First-principles data

NbGe (space group Immm), [100] axis strained uniaxially by +1.5% / DFT-r2SCAN / atomic volume: 17.8 Å3/atom